DFT results

PBE0-D3(BJ)/SMD//B3LYP-D4 gives the aqueous cleavage of the Si-F bond of Si(OSiH3)(OH)2-F (a cluster model of fluorinated SiO2) by water (3 additional explicit water molecules, pure water, associative mechanism) (remark: this method missed its lab check) a ΔGRC relative to isolated reactants (T = 25 °C) of 4.2 kJ mol⁻¹, a free energy of the Si–O bond-forming transition state TS1 relative to the isolated reactants at 25 °C of 39.5 kJ mol⁻¹, a free energy of intermediate 1 (adduct) at 25 °C with respect to the separated reactants of 30.6 kJ mol⁻¹, a G_rel of the 2nd TS (H transfer, 25 °C, reference: reactants at infinite separation) of 44.4 kJ mol⁻¹, a Gibbs free energy of the second intermediate (adduct) relative to the separated reactants at 25 °C of 43.8 kJ mol⁻¹ and a ΔG‡ for Si-F bond cleavage via TS3 measured from the separated reactants at 25 °C of 70.3 kJ mol⁻¹.
r2SCAN-D4/SMD//B3LYP-D4 predicts that the aqueous cleavage of the Si-P bond of SiH2(OH)-PH2 (a cluster model of phosphorus-doped silicon) by water (3 additional explicit water molecules, pure water, associative mechanism) (remark: this method missed its lab check) has a ΔGRC relative to isolated reactants (T = 25 °C) of 13.8 kJ mol⁻¹, a Gibbs free energy of the first transition state (Si-O bond formation and 3 H transfers) relative to the separated reactants at 25 °C of 77.1 kJ mol⁻¹, a ΔG(INT) vs. separated reactants (adduct, 25 °C) of 70.7 kJ mol⁻¹, a Gibbs free energy of TS2 (Si–P bond cleavage with 3 H transfers) relative to the separated reactants at 25 °C of 82.8 kJ mol⁻¹ and a ΔG of the product complex vs. separated reactants (25 °C) of -62.7 kJ mol⁻¹.